First-principles data

Compound	Symmetry	System	Method	Result
FeCo3Ni2	P2/m	-	PBEsol+DMFT	long-time d-shell moment in the paramagnet (maximum over sites) 1.784 μ_B; largest instantaneous d-shell moment m_inst 2.368 μ_B
NiCo4Pd	P2/m	-	PBEsol+DMFT	long-time d-shell moment in the paramagnet (maximum over sites) 1.035 μ_B; largest instantaneous d-shell moment m_inst 1.706 μ_B; QP mass enhancement 2.633
TaPdSi	P-62m	-	PBEsol+DMFT	long-time d-shell moment in the paramagnet (maximum over sites) 0.026 μ_B; largest instantaneous d-shell moment m_inst 0.808 μ_B; QP mass enhancement 1.009
Ni2Cu2Al	I4/mmm	-	PBEsol+DMFT	long-time d-shell moment in the paramagnet (maximum over sites) 0.052 μ_B; largest instantaneous d-shell moment m_inst 0.945 μ_B; QP mass enhancement 1.225
Nb10SnPb	C2/m	-0.75% uniaxial strain along [100]	PBEsol+DMFT	long-time d-shell moment in the paramagnet (maximum over sites) 0.163 μ_B; largest instantaneous d-shell moment m_inst 1.752 μ_B; QP mass enhancement 1.116
BaSrCaFeO5	Imm2	at 8 GPa	PBEsol+DMFT	long-time d-shell moment in the paramagnet (maximum over sites) 2.055 μ_B; largest instantaneous d-shell moment m_inst 2.368 μ_B
ScPd2InGa2	P-3m1	-	PBEsol+DMFT	long-time d-shell moment in the paramagnet (maximum over sites) 0.018 μ_B; largest instantaneous d-shell moment m_inst 0.735 μ_B; QP mass enhancement 1.009
ScPtPdIn	F-43m	-1.2% biaxial strain in the (111) plane	PBEsol+DMFT	long-time d-shell moment in the paramagnet (maximum over sites) 0.011 μ_B; largest instantaneous d-shell moment m_inst 0.700 μ_B; QP mass enhancement 1.006
Nb5Fe	P4/mmm	-0.8% biaxial strain in the (001) plane	PBEsol+DMFT	long-time d-shell moment in the paramagnet (maximum over sites) 0.602 μ_B; largest instantaneous d-shell moment m_inst 1.923 μ_B; QP mass enhancement 1.359
Ta3Ru	P4/mmm	-	PBEsol+DMFT	long-time d-shell moment in the paramagnet (maximum over sites) 0.051 μ_B; largest instantaneous d-shell moment m_inst 1.505 μ_B; QP mass enhancement 1.035
CrSnO2	P6_3/mmc	+1.5% biaxial strain in the (11-20) plane	PBEsol+DMFT	long-time d-shell moment in the paramagnet (maximum over sites) 2.944 μ_B; largest instantaneous d-shell moment m_inst 3.081 μ_B
Pt8Ni2ZnHg	I4/mmm	-	PBEsol+DMFT	long-time d-shell moment in the paramagnet (maximum over sites) 0.452 μ_B; largest instantaneous d-shell moment m_inst 1.092 μ_B; QP mass enhancement 1.411